Relaxed structures from a DFT study of the etch step *Al + *OH + HI(g) → *Al-I + H2O(g) (HI turning OH into H2O) on hydroxylated α-Al2O3(1-102), with 4.1 terminal OH and 4.1 bridging OH per nm²

They can include metastable forms, forms that only their symmetry keeps from distorting, and reference structures, such as a clean host or a free molecule. Many lattices were held, and may come from another functional. Learned potentials proposed many of the starting structures, and made any amorphous part.

A slab (60 Al, 21 H, 1 I and 100 O atoms), relaxed in r2SCAN+rVV10 with the first 65 atoms held:
182
Lattice="10.7983 0 0 0.6738 11.2722 0 0 0 27.5" pbc="T T F"
H 9.309 0.597 6
H 5.128 2.852 6.002
H 0.938 5.106 6
H 7.551 7.364 6.001
H 3.372 9.616 6.002
O 9.184 0.006 6.743
O 5 2.26 6.744
O 0.815 4.515 6.743
O 7.428 6.771 6.744
O 3.245 9.024 6.744
H 6.199 1.309 7.363
H 2.016 3.564 7.362
H 8.631 5.818 7.363
H 4.444 8.073 7.362
H 11.059 10.328 7.363
O 6.59 0.655 8.027
O 2.406 2.909 8.026
O 9.019 5.164 8.027
O 4.834 7.418 8.027
O 0.65 9.673 8.026
O 1.939 0.255 8.116
O 8.552 2.51 8.116
O 4.368 4.764 8.116
O 10.981 7.018 8.116
O 6.796 9.273 8.116
Al 8.48 0.653 8.254
Al 4.296 2.907 8.255
Al 10.91 5.162 8.255
Al 6.725 7.416 8.255
Al 2.541 9.671 8.255
Al 1.013 1.689 8.575
Al 7.627 3.944 8.575
Al 3.443 6.198 8.575
Al 10.056 8.452 8.575
Al 5.872 10.707 8.576
O 10.252 0.896 9.113
O 4.387 1.123 9.067
O 6.068 3.15 9.114
O 0.202 3.378 9.067
O 1.883 5.405 9.114
O 6.816 5.633 9.067
O 8.497 7.659 9.114
O 2.631 7.887 9.067
O 4.312 9.914 9.114
O 9.245 10.141 9.067
Al 2.867 0.288 9.807
Al 9.481 2.543 9.807
Al 5.297 4.797 9.807
Al 1.112 7.052 9.807
Al 7.726 9.306 9.807
Al 6.195 1.466 9.877
Al 2.01 3.721 9.877
Al 8.624 5.976 9.878
Al 4.439 8.23 9.877
Al 11.053 10.484 9.877
O 7.992 1.322 10.22
O 1.82 1.793 10.235
O 3.807 3.576 10.22
O 8.433 4.047 10.235
O 10.421 5.831 10.22
O 4.249 6.301 10.235
O 6.236 8.085 10.22
O 10.862 8.556 10.235
O 2.051 10.34 10.22
O 6.678 10.811 10.236
O 10.094 2.153 11.535
O 5.913 4.41 11.536
O 1.723 6.666 11.534
O 8.335 8.914 11.544
O 4.159 11.171 11.535
O 5.494 1.72 11.557
O 1.307 3.978 11.554
O 7.92 6.232 11.562
O 3.737 8.486 11.556
O 10.345 10.735 11.558
Al 8.584 0.92 11.902
Al 1.106 2.057 11.928
Al 4.407 3.177 11.898
Al 7.722 4.313 11.928
Al 11.015 5.435 11.899
Al 3.533 6.572 11.926
Al 6.835 7.697 11.906
Al 10.141 8.826 11.931
Al 2.646 9.944 11.901
Al 5.971 11.074 11.933
O 7.096 0.088 12.634
O 1.23 0.346 12.604
O 2.915 2.349 12.623
O 7.843 2.601 12.604
O 9.523 4.606 12.632
O 3.663 4.858 12.603
O 5.342 6.86 12.626
O 10.271 7.111 12.61
O 1.151 9.114 12.627
O 6.094 9.364 12.624
Al 3.047 0.633 13.3
Al 6.353 1.766 13.339
Al 9.651 2.883 13.3
Al 2.172 4.024 13.324
Al 5.466 5.146 13.298
Al 8.778 6.283 13.336
Al 1.277 7.406 13.303
Al 4.597 8.535 13.335
Al 7.894 9.655 13.347
Al 11.209 10.786 13.338
O 4.855 0.534 13.703
O 9.443 0.97 13.675
O 0.664 2.799 13.688
O 5.267 3.23 13.674
O 7.276 5.055 13.707
O 1.083 5.485 13.669
O 3.087 7.304 13.693
O 7.697 7.737 13.706
O 9.702 9.557 13.718
O 3.504 9.991 13.671
O 2.324 0.908 14.982
O 6.954 1.377 15.014
O 8.933 3.158 14.981
O 2.765 3.638 15.009
O 4.755 5.413 14.991
O 9.388 5.891 15.027
O 0.557 7.669 15
O 5.188 8.137 15.015
O 1.001 10.399 15.018
O 7.216 9.904 15.063
Al 0.413 5.735 15.347
Al 2.795 10.264 15.347
Al 5.489 0.13 15.443
Al 8.741 1.211 15.363
Al 1.281 2.405 15.413
Al 4.56 3.48 15.351
Al 7.869 4.622 15.42
Al 3.703 6.909 15.414
Al 6.992 8.028 15.394
Al 10.301 9.186 15.461
O 10.558 1.577 16.123
O 4.686 1.809 16.112
O 0.509 4.054 16.107
O 2.924 8.565 16.096
O 4.603 10.591 16.146
O 6.363 3.829 16.162
O 2.186 6.081 16.156
O 7.129 6.313 16.163
O 9.549 10.815 16.165
O 8.797 8.304 16.254
Al 3.137 1.007 16.641
Al 9.754 3.238 16.631
Al 5.546 5.515 16.649
Al 1.374 7.778 16.65
Al 8.948 6.504 16.828
Al 4.639 8.817 16.935
Al 8.019 10.041 16.894
Al 6.459 2.043 16.98
Al 2.28 4.286 16.966
Al 11.332 11.083 16.984
O 6.343 0.216 17.113
O 2.204 2.439 17.103
O 8.826 4.672 17.1
O 4.617 6.949 17.109
O 11.261 9.213 17.125
O 8.36 2.035 17.187
O 4.165 4.297 17.202
O 10.796 6.541 17.2
O 6.51 8.802 17.185
O 2.419 11.063 17.182
H 8.82 1.405 17.859
H 4.569 3.641 17.867
H 0.402 5.873 17.858
H 2.803 10.413 17.862
H 6.69 8.245 17.956
O 10.064 0.607 18.464
O 5.773 2.731 18.485
O 1.558 4.94 18.472
O 3.965 9.455 18.462
O 8.352 6.755 18.622
H 8.443 5.948 19.145
H 9.786 0.044 19.195
H 5.66 2.146 19.237
H 1.429 4.341 19.21
H 8.568 7.577 19.161
H 3.862 8.899 19.236
I 8.454 9.771 19.667

A slab (60 Al, 19 H, 1 I and 99 O atoms), relaxed in r2SCAN+rVV10 with the first 65 atoms held:
179
Lattice="10.7983 0 0 0.6738 11.2722 0 0 0 27.5" pbc="T T F"
H 9.309 0.597 6
H 5.128 2.852 6.002
H 0.938 5.106 6
H 7.551 7.364 6.001
H 3.372 9.616 6.002
O 9.184 0.006 6.743
O 5 2.26 6.744
O 0.815 4.515 6.743
O 7.428 6.771 6.744
O 3.245 9.024 6.744
H 6.199 1.309 7.363
H 2.016 3.564 7.362
H 8.631 5.818 7.363
H 4.444 8.073 7.362
H 11.059 10.328 7.363
O 6.59 0.655 8.027
O 2.406 2.909 8.026
O 9.019 5.164 8.027
O 4.834 7.418 8.027
O 0.65 9.673 8.026
O 1.939 0.255 8.116
O 8.552 2.51 8.116
O 4.368 4.764 8.116
O 10.981 7.018 8.116
O 6.796 9.273 8.116
Al 8.48 0.653 8.254
Al 4.296 2.907 8.255
Al 10.91 5.162 8.255
Al 6.725 7.416 8.255
Al 2.541 9.671 8.255
Al 1.013 1.689 8.575
Al 7.627 3.944 8.575
Al 3.443 6.198 8.575
Al 10.056 8.452 8.575
Al 5.872 10.707 8.576
O 10.252 0.896 9.113
O 4.387 1.123 9.067
O 6.068 3.15 9.114
O 0.202 3.378 9.067
O 1.883 5.405 9.114
O 6.816 5.633 9.067
O 8.497 7.659 9.114
O 2.631 7.887 9.067
O 4.312 9.914 9.114
O 9.245 10.141 9.067
Al 2.867 0.288 9.807
Al 9.481 2.543 9.807
Al 5.297 4.797 9.807
Al 1.112 7.052 9.807
Al 7.726 9.306 9.807
Al 6.195 1.466 9.877
Al 2.01 3.721 9.877
Al 8.624 5.976 9.878
Al 4.439 8.23 9.877
Al 11.053 10.484 9.877
O 7.992 1.322 10.22
O 1.82 1.793 10.235
O 3.807 3.576 10.22
O 8.433 4.047 10.235
O 10.421 5.831 10.22
O 4.249 6.301 10.235
O 6.236 8.085 10.22
O 10.862 8.556 10.235
O 2.051 10.34 10.22
O 6.678 10.811 10.236
O 10.096 2.153 11.537
O 5.908 4.406 11.539
O 1.726 6.663 11.536
O 8.341 8.918 11.535
O 4.156 11.173 11.537
O 5.49 1.721 11.559
O 1.308 3.977 11.556
O 7.919 6.23 11.556
O 3.736 8.485 11.556
O 10.351 10.74 11.559
Al 8.586 0.927 11.904
Al 1.108 2.061 11.93
Al 4.403 3.18 11.902
Al 7.719 4.313 11.93
Al 11.016 5.433 11.9
Al 3.535 6.567 11.929
Al 6.831 7.686 11.9
Al 10.151 8.824 11.928
Al 2.649 9.945 11.902
Al 5.965 11.079 11.93
O 7.094 0.094 12.628
O 1.234 0.348 12.614
O 2.913 2.349 12.627
O 7.843 2.6 12.605
O 9.524 4.605 12.623
O 3.66 4.855 12.61
O 5.339 6.855 12.628
O 10.274 7.112 12.606
O 1.157 9.115 12.632
O 6.089 9.364 12.604
Al 3.042 0.64 13.308
Al 6.353 1.772 13.336
Al 9.654 2.89 13.305
Al 2.169 4.025 13.337
Al 5.463 5.14 13.313
Al 8.781 6.278 13.332
Al 1.282 7.397 13.304
Al 4.598 8.53 13.332
Al 7.895 9.651 13.3
Al 11.211 10.793 13.337
O 4.847 0.547 13.71
O 9.447 0.974 13.688
O 0.668 2.796 13.697
O 5.262 3.227 13.692
O 7.273 5.049 13.701
O 1.076 5.483 13.679
O 3.09 7.305 13.699
O 7.692 7.737 13.674
O 9.708 9.559 13.698
O 3.516 9.993 13.676
O 2.346 0.905 15.01
O 6.946 1.381 15.016
O 8.949 3.176 14.976
O 2.764 3.628 15.017
O 4.752 5.411 15.005
O 9.374 5.895 15.014
O 0.564 7.671 14.996
O 5.188 8.138 15.014
O 7.178 9.915 14.986
O 1.029 10.397 15.024
Al 5.461 0.149 15.439
Al 8.748 1.247 15.388
Al 1.285 2.408 15.428
Al 4.564 3.479 15.383
Al 7.892 4.662 15.431
Al 0.365 5.738 15.359
Al 3.703 6.915 15.431
Al 6.981 7.989 15.352
Al 10.304 9.147 15.42
Al 2.844 10.25 15.357
O 0.489 4.05 16.125
O 7.115 6.31 16.117
O 2.934 8.565 16.122
O 9.562 10.799 16.111
O 10.589 1.552 16.15
O 4.716 1.809 16.189
O 6.361 3.829 16.199
O 2.17 6.089 16.157
O 8.795 8.33 16.164
O 4.614 10.59 16.174
Al 7.99 10.007 16.635
Al 3.139 1.017 16.69
Al 9.707 3.245 16.665
Al 5.562 5.522 16.663
Al 1.373 7.77 16.655
Al 11.363 11.041 16.848
Al 6.579 2.009 16.938
Al 2.234 4.309 16.966
Al 8.883 6.549 16.98
Al 4.705 8.802 16.988
O 6.406 0.165 17.096
O 8.4 2.014 17.145
O 2.201 2.452 17.121
O 8.811 4.705 17.113
O 4.631 6.952 17.12
O 11.246 9.211 17.119
O 4.118 4.334 17.177
O 10.773 6.559 17.204
O 6.594 8.796 17.195
O 2.412 11.066 17.224
H 4.385 3.767 17.946
H 0.367 5.906 17.876
H 6.996 8.142 17.864
H 2.807 10.399 17.885
H 9.139 1.091 18.072
O 9.905 0.462 18.438
O 1.559 4.971 18.482
O 8.176 7.215 18.484
O 3.979 9.46 18.481
H 10.23 11.132 19.104
H 8.019 6.626 19.224
H 1.483 4.418 19.261
H 3.912 8.925 19.273
I 5.839 2.658 19.444

A slab (60 Al, 19 H, 1 I and 99 O atoms), relaxed in r2SCAN+rVV10 with the first 65 atoms held:
179
Lattice="10.7983 0 0 0.6738 11.2722 0 0 0 27.5" pbc="T T F"
H 9.309 0.597 6
H 5.128 2.852 6.002
H 0.938 5.106 6
H 7.551 7.364 6.001
H 3.372 9.616 6.002
O 9.184 0.006 6.743
O 5 2.26 6.744
O 0.815 4.515 6.743
O 7.428 6.771 6.744
O 3.245 9.024 6.744
H 6.199 1.309 7.363
H 2.016 3.564 7.362
H 8.631 5.818 7.363
H 4.444 8.073 7.362
H 11.059 10.328 7.363
O 6.59 0.655 8.027
O 2.406 2.909 8.026
O 9.019 5.164 8.027
O 4.834 7.418 8.027
O 0.65 9.673 8.026
O 1.939 0.255 8.116
O 8.552 2.51 8.116
O 4.368 4.764 8.116
O 10.981 7.018 8.116
O 6.796 9.273 8.116
Al 8.48 0.653 8.254
Al 4.296 2.907 8.255
Al 10.91 5.162 8.255
Al 6.725 7.416 8.255
Al 2.541 9.671 8.255
Al 1.013 1.689 8.575
Al 7.627 3.944 8.575
Al 3.443 6.198 8.575
Al 10.056 8.452 8.575
Al 5.872 10.707 8.576
O 10.252 0.896 9.113
O 4.387 1.123 9.067
O 6.068 3.15 9.114
O 0.202 3.378 9.067
O 1.883 5.405 9.114
O 6.816 5.633 9.067
O 8.497 7.659 9.114
O 2.631 7.887 9.067
O 4.312 9.914 9.114
O 9.245 10.141 9.067
Al 2.867 0.288 9.807
Al 9.481 2.543 9.807
Al 5.297 4.797 9.807
Al 1.112 7.052 9.807
Al 7.726 9.306 9.807
Al 6.195 1.466 9.877
Al 2.01 3.721 9.877
Al 8.624 5.976 9.878
Al 4.439 8.23 9.877
Al 11.053 10.484 9.877
O 7.992 1.322 10.22
O 1.82 1.793 10.235
O 3.807 3.576 10.22
O 8.433 4.047 10.235
O 10.421 5.831 10.22
O 4.249 6.301 10.235
O 6.236 8.085 10.22
O 10.862 8.556 10.235
O 2.051 10.34 10.22
O 6.678 10.811 10.236
O 10.095 2.152 11.537
O 5.907 4.406 11.539
O 1.726 6.663 11.536
O 8.34 8.919 11.536
O 4.156 11.173 11.538
O 5.49 1.72 11.56
O 1.308 3.976 11.556
O 7.918 6.23 11.556
O 3.736 8.485 11.556
O 10.351 10.74 11.559
Al 8.586 0.926 11.904
Al 1.108 2.061 11.93
Al 4.403 3.18 11.902
Al 7.718 4.313 11.93
Al 11.016 5.433 11.9
Al 3.536 6.568 11.929
Al 6.831 7.688 11.9
Al 10.15 8.824 11.928
Al 2.649 9.945 11.902
Al 5.965 11.078 11.93
O 7.093 0.094 12.63
O 1.234 0.348 12.614
O 2.913 2.349 12.628
O 7.843 2.599 12.604
O 9.523 4.604 12.621
O 3.66 4.855 12.611
O 5.339 6.856 12.628
O 10.274 7.112 12.605
O 1.157 9.115 12.632
O 6.089 9.365 12.606
Al 3.042 0.639 13.309
Al 6.352 1.772 13.338
Al 9.654 2.89 13.302
Al 2.169 4.024 13.337
Al 5.463 5.141 13.312
Al 8.781 6.279 13.331
Al 1.283 7.396 13.302
Al 4.599 8.531 13.333
Al 7.895 9.652 13.304
Al 11.211 10.793 13.338
O 4.847 0.546 13.713
O 9.446 0.974 13.687
O 0.667 2.796 13.696
O 5.262 3.227 13.692
O 7.272 5.05 13.699
O 1.076 5.482 13.677
O 3.091 7.305 13.699
O 7.692 7.738 13.676
O 9.708 9.559 13.701
O 3.516 9.993 13.676
O 2.343 0.903 15.013
O 6.947 1.382 15.017
O 8.946 3.177 14.973
O 2.763 3.626 15.019
O 4.752 5.411 15.004
O 9.372 5.893 15.011
O 0.562 7.666 14.99
O 5.19 8.14 15.016
O 7.183 9.916 14.995
O 1.029 10.4 15.023
Al 5.462 0.148 15.443
Al 8.748 1.246 15.386
Al 1.282 2.407 15.427
Al 4.564 3.479 15.383
Al 7.89 4.665 15.429
Al 0.362 5.738 15.355
Al 3.704 6.916 15.43
Al 6.984 7.995 15.356
Al 10.304 9.142 15.421
Al 2.84 10.249 15.355
O 10.588 1.555 16.146
O 0.49 4.052 16.124
O 7.114 6.311 16.114
O 2.935 8.566 16.12
O 9.564 10.804 16.119
O 4.712 1.811 16.19
O 6.36 3.829 16.199
O 2.171 6.088 16.154
O 8.793 8.33 16.168
O 4.606 10.592 16.18
Al 1.374 7.765 16.649
Al 3.136 1.016 16.692
Al 9.706 3.248 16.654
Al 5.562 5.524 16.663
Al 7.994 10.011 16.657
Al 6.576 2.01 16.94
Al 11.35 11.029 16.855
Al 2.234 4.31 16.964
Al 8.878 6.55 16.983
Al 4.705 8.802 16.99
O 6.399 0.17 17.097
O 8.399 2.018 17.148
O 2.195 2.451 17.127
O 8.81 4.704 17.11
O 4.629 6.953 17.12
O 11.25 9.201 17.102
O 4.117 4.334 17.177
O 10.769 6.557 17.2
O 6.593 8.799 17.203
O 2.398 11.074 17.247
H 4.387 3.768 17.946
H 0.357 5.91 17.877
H 6.993 8.142 17.871
H 2.801 10.393 17.891
H 9.099 1.086 18.053
O 9.784 0.362 18.424
O 1.561 4.972 18.479
O 8.161 7.204 18.483
O 3.972 9.456 18.483
H 10.231 0.692 19.21
H 8.007 6.619 19.228
H 1.557 4.462 19.29
H 3.897 8.909 19.267
I 5.841 2.668 19.446

A slab (60 Al, 19 H, 1 I and 99 O atoms), relaxed in r2SCAN+rVV10 with the first 65 atoms held:
179
Lattice="10.7983 0 0 0.6738 11.2722 0 0 0 27.5" pbc="T T F"
H 9.309 0.597 6
H 5.128 2.852 6.002
H 0.938 5.106 6
H 7.551 7.364 6.001
H 3.372 9.616 6.002
O 9.184 0.006 6.743
O 5 2.26 6.744
O 0.815 4.515 6.743
O 7.428 6.771 6.744
O 3.245 9.024 6.744
H 6.199 1.309 7.363
H 2.016 3.564 7.362
H 8.631 5.818 7.363
H 4.444 8.073 7.362
H 11.059 10.328 7.363
O 6.59 0.655 8.027
O 2.406 2.909 8.026
O 9.019 5.164 8.027
O 4.834 7.418 8.027
O 0.65 9.673 8.026
O 1.939 0.255 8.116
O 8.552 2.51 8.116
O 4.368 4.764 8.116
O 10.981 7.018 8.116
O 6.796 9.273 8.116
Al 8.48 0.653 8.254
Al 4.296 2.907 8.255
Al 10.91 5.162 8.255
Al 6.725 7.416 8.255
Al 2.541 9.671 8.255
Al 1.013 1.689 8.575
Al 7.627 3.944 8.575
Al 3.443 6.198 8.575
Al 10.056 8.452 8.575
Al 5.872 10.707 8.576
O 10.252 0.896 9.113
O 4.387 1.123 9.067
O 6.068 3.15 9.114
O 0.202 3.378 9.067
O 1.883 5.405 9.114
O 6.816 5.633 9.067
O 8.497 7.659 9.114
O 2.631 7.887 9.067
O 4.312 9.914 9.114
O 9.245 10.141 9.067
Al 2.867 0.288 9.807
Al 9.481 2.543 9.807
Al 5.297 4.797 9.807
Al 1.112 7.052 9.807
Al 7.726 9.306 9.807
Al 6.195 1.466 9.877
Al 2.01 3.721 9.877
Al 8.624 5.976 9.878
Al 4.439 8.23 9.877
Al 11.053 10.484 9.877
O 7.992 1.322 10.22
O 1.82 1.793 10.235
O 3.807 3.576 10.22
O 8.433 4.047 10.235
O 10.421 5.831 10.22
O 4.249 6.301 10.235
O 6.236 8.085 10.22
O 10.862 8.556 10.235
O 2.051 10.34 10.22
O 6.678 10.811 10.236
O 10.095 2.154 11.535
O 5.908 4.406 11.54
O 1.727 6.664 11.535
O 8.339 8.918 11.536
O 4.156 11.173 11.538
O 5.491 1.721 11.56
O 1.307 3.977 11.556
O 7.918 6.229 11.557
O 3.737 8.485 11.557
O 10.35 10.739 11.556
Al 8.587 0.925 11.901
Al 1.106 2.06 11.929
Al 4.402 3.18 11.902
Al 7.718 4.314 11.93
Al 11.016 5.436 11.901
Al 3.536 6.569 11.93
Al 6.83 7.687 11.901
Al 10.15 8.824 11.929
Al 2.649 9.944 11.902
Al 5.965 11.078 11.93
O 7.094 0.096 12.632
O 1.233 0.348 12.61
O 2.911 2.348 12.627
O 7.844 2.601 12.608
O 9.523 4.604 12.626
O 3.661 4.855 12.61
O 5.34 6.856 12.628
O 10.273 7.111 12.606
O 1.157 9.113 12.627
O 6.089 9.366 12.607
Al 3.038 0.636 13.31
Al 6.353 1.772 13.339
Al 9.652 2.891 13.303
Al 2.166 4.027 13.333
Al 5.465 5.142 13.311
Al 8.781 6.279 13.334
Al 1.283 7.4 13.304
Al 4.597 8.534 13.336
Al 7.897 9.65 13.303
Al 11.215 10.787 13.336
O 4.848 0.547 13.711
O 9.45 0.973 13.675
O 0.662 2.795 13.696
O 5.263 3.227 13.692
O 7.273 5.046 13.704
O 1.077 5.485 13.675
O 3.092 7.306 13.699
O 7.692 7.735 13.676
O 9.707 9.56 13.697
O 3.511 9.995 13.681
O 2.337 0.906 15.008
O 6.951 1.387 15.025
O 8.936 3.158 14.993
O 2.761 3.631 15.011
O 4.756 5.41 15.005
O 9.374 5.888 15.015
O 0.564 7.671 14.993
O 5.193 8.137 15.016
O 7.182 9.914 14.991
O 1.015 10.397 15.018
Al 5.453 0.13 15.432
Al 8.762 1.226 15.355
Al 1.282 2.402 15.425
Al 4.552 3.488 15.373
Al 7.892 4.662 15.435
Al 0.369 5.751 15.353
Al 3.705 6.92 15.432
Al 6.988 7.991 15.358
Al 10.321 9.171 15.428
Al 2.812 10.253 15.366
O 0.5 4.061 16.109
O 7.118 6.304 16.12
O 2.934 8.565 16.123
O 9.551 10.812 16.113
O 10.56 1.573 16.157
O 4.703 1.813 16.176
O 6.362 3.821 16.207
O 2.174 6.09 16.156
O 8.799 8.333 16.165
O 4.611 10.591 16.173
Al 3.128 1.011 16.689
Al 9.747 3.259 16.652
Al 5.561 5.525 16.666
Al 1.373 7.772 16.656
Al 7.995 10.01 16.651
Al 6.5 2.006 16.92
Al 2.234 4.312 16.96
Al 8.888 6.55 16.983
Al 4.704 8.807 16.99
Al 11.322 11.058 16.979
O 6.394 0.169 17.091
O 2.195 2.453 17.111
O 8.819 4.691 17.113
O 4.633 6.955 17.121
O 11.246 9.206 17.115
O 8.366 2.028 17.183
O 4.116 4.336 17.173
O 10.774 6.554 17.201
O 6.596 8.799 17.2
O 2.411 11.062 17.215
H 8.765 1.379 17.868
H 4.377 3.769 17.945
H 0.372 5.901 17.874
H 6.993 8.144 17.87
H 2.808 10.405 17.885
O 9.923 0.459 18.468
O 1.551 4.964 18.475
O 8.172 7.204 18.483
O 3.984 9.466 18.482
H 8.041 6.63 19.24
H 10.46 11.187 19.245
H 1.472 4.409 19.252
H 3.918 8.938 19.279
I 5.788 2.623 19.435

A slab (60 Al, 19 H, 1 I and 99 O atoms), relaxed in r2SCAN+rVV10 with the first 65 atoms held:
179
Lattice="10.7983 0 0 0.6738 11.2722 0 0 0 27.5" pbc="T T F"
H 9.309 0.597 6
H 5.128 2.852 6.002
H 0.938 5.106 6
H 7.551 7.364 6.001
H 3.372 9.616 6.002
O 9.184 0.006 6.743
O 5 2.26 6.744
O 0.815 4.515 6.743
O 7.428 6.771 6.744
O 3.245 9.024 6.744
H 6.199 1.309 7.363
H 2.016 3.564 7.362
H 8.631 5.818 7.363
H 4.444 8.073 7.362
H 11.059 10.328 7.363
O 6.59 0.655 8.027
O 2.406 2.909 8.026
O 9.019 5.164 8.027
O 4.834 7.418 8.027
O 0.65 9.673 8.026
O 1.939 0.255 8.116
O 8.552 2.51 8.116
O 4.368 4.764 8.116
O 10.981 7.018 8.116
O 6.796 9.273 8.116
Al 8.48 0.653 8.254
Al 4.296 2.907 8.255
Al 10.91 5.162 8.255
Al 6.725 7.416 8.255
Al 2.541 9.671 8.255
Al 1.013 1.689 8.575
Al 7.627 3.944 8.575
Al 3.443 6.198 8.575
Al 10.056 8.452 8.575
Al 5.872 10.707 8.576
O 10.252 0.896 9.113
O 4.387 1.123 9.067
O 6.068 3.15 9.114
O 0.202 3.378 9.067
O 1.883 5.405 9.114
O 6.816 5.633 9.067
O 8.497 7.659 9.114
O 2.631 7.887 9.067
O 4.312 9.914 9.114
O 9.245 10.141 9.067
Al 2.867 0.288 9.807
Al 9.481 2.543 9.807
Al 5.297 4.797 9.807
Al 1.112 7.052 9.807
Al 7.726 9.306 9.807
Al 6.195 1.466 9.877
Al 2.01 3.721 9.877
Al 8.624 5.976 9.878
Al 4.439 8.23 9.877
Al 11.053 10.484 9.877
O 7.992 1.322 10.22
O 1.82 1.793 10.235
O 3.807 3.576 10.22
O 8.433 4.047 10.235
O 10.421 5.831 10.22
O 4.249 6.301 10.235
O 6.236 8.085 10.22
O 10.862 8.556 10.235
O 2.051 10.34 10.22
O 6.678 10.811 10.236
O 10.092 2.154 11.537
O 5.914 4.408 11.538
O 1.726 6.664 11.532
O 8.335 8.915 11.542
O 4.159 11.173 11.536
O 5.495 1.72 11.559
O 1.308 3.974 11.554
O 7.918 6.23 11.562
O 3.737 8.487 11.556
O 10.346 10.74 11.557
Al 8.582 0.924 11.904
Al 1.105 2.058 11.928
Al 4.409 3.176 11.9
Al 7.721 4.309 11.927
Al 11.018 5.431 11.897
Al 3.535 6.57 11.927
Al 6.832 7.698 11.907
Al 10.141 8.828 11.929
Al 2.647 9.947 11.901
Al 5.971 11.076 11.935
O 7.097 0.091 12.636
O 1.231 0.349 12.602
O 2.916 2.349 12.626
O 7.841 2.603 12.612
O 9.521 4.604 12.63
O 3.665 4.855 12.606
O 5.34 6.857 12.625
O 10.273 7.11 12.605
O 1.152 9.115 12.621
O 6.093 9.365 12.621
Al 3.048 0.635 13.306
Al 6.351 1.763 13.35
Al 9.65 2.884 13.307
Al 2.177 4.016 13.326
Al 5.463 5.146 13.304
Al 8.776 6.285 13.32
Al 1.279 7.409 13.295
Al 4.594 8.537 13.333
Al 7.894 9.656 13.345
Al 11.209 10.793 13.331
O 4.857 0.536 13.709
O 9.444 0.976 13.682
O 0.662 2.8 13.695
O 5.267 3.231 13.682
O 7.274 5.059 13.717
O 1.091 5.48 13.659
O 3.086 7.302 13.691
O 7.69 7.733 13.699
O 9.704 9.559 13.705
O 3.503 9.995 13.673
O 2.321 0.912 14.988
O 6.955 1.377 15.027
O 8.933 3.163 14.998
O 2.765 3.638 15.014
O 4.762 5.414 15.001
O 9.408 5.88 14.996
O 0.562 7.662 14.994
O 5.183 8.134 15.007
O 1.002 10.403 15.003
O 7.216 9.909 15.054
Al 0.441 5.726 15.331
Al 2.789 10.267 15.349
Al 8.743 1.214 15.376
Al 1.276 2.406 15.425
Al 4.56 3.479 15.364
Al 7.854 4.609 15.423
Al 3.704 6.911 15.415
Al 6.982 8.042 15.39
Al 10.313 9.194 15.441
Al 5.495 0.125 15.458
O 4.691 1.803 16.124
O 0.505 4.058 16.115
O 2.921 8.566 16.094
O 10.552 1.582 16.154
O 6.36 3.833 16.177
O 2.178 6.081 16.158
O 7.142 6.334 16.207
O 8.801 8.286 16.184
O 4.598 10.595 16.153
O 9.548 10.81 16.155
Al 3.134 1.007 16.649
Al 9.745 3.259 16.657
Al 5.543 5.519 16.671
Al 8.989 6.512 16.703
Al 1.371 7.779 16.652
Al 4.63 8.819 16.945
Al 8.036 10.019 16.906
Al 6.459 2.034 17.003
Al 2.276 4.287 16.987
Al 11.317 11.077 17
O 6.368 0.203 17.136
O 2.202 2.441 17.11
O 8.824 4.724 17.101
O 4.605 6.951 17.109
O 11.264 9.216 17.101
O 8.359 2.054 17.211
O 4.162 4.295 17.214
O 10.771 6.561 17.214
O 6.492 8.812 17.156
O 2.405 11.069 17.191
H 8.807 1.403 17.879
H 4.566 3.638 17.882
H 0.37 5.891 17.877
H 2.794 10.415 17.869
H 6.719 8.344 17.982
O 9.973 0.532 18.486
O 5.744 2.716 18.491
O 1.537 4.966 18.468
O 3.945 9.461 18.463
H 10.338 11.198 19.168
H 5.664 2.158 19.267
H 1.427 4.43 19.255
H 3.856 8.923 19.25
I 8.637 9.076 19.436
